Simulation summary

P63/mmc Zn(0001) on Fm-3m Na2S(111) by r2SCAN+rVV10 → shortest interatomic distance across the interface 2.76 Å, interfacial dipole shift 2.46 eV
Cmcm ZrSi2(021) on Cmc21 BaZnF4(010) by r2SCAN+rVV10 → shortest interatomic distance across the interface 2.28 Å, interfacial dipole shift 0.847 eV
Ca4Bi2O(001) [I4/mmm] on top of SiO2(001) [P4_12_12] by r2SCAN+rVV10 → shortest interatomic distance across the interface 2.14 Å, interfacial dipole shift -2.03 eV
Ba4As2O(001) [I4/mmm] on top of SiO2(001) [P4_12_12] by r2SCAN+rVV10 → shortest interatomic distance across the interface 2.29 Å
Hf(0001) [P6_3/mmc] on top of LaSeF(10-10) [P6_3/mmc], fit 2 by r2SCAN+rVV10 → shortest interatomic distance across the interface 2.16 Å, interfacial dipole shift 1.59 eV
Mn2Au(103) [I4/mmm] on top of MgSe2(100) [Pa-3], fit 2 by r2SCAN+rVV10 → shortest interatomic distance across the interface 2.33 Å, interfacial dipole shift -1.14 eV
Fm-3m PaAs(100) on F-43m BN(100) by r2SCAN+rVV10 → shortest interatomic distance across the interface 2.07 Å, interfacial dipole shift -3.73 eV
Im-3m V(110) on I-42d CuInSe2(101), fit 2 by r2SCAN+rVV10 → shortest interatomic distance across the interface 2.41 Å, interfacial dipole shift 0.0693 eV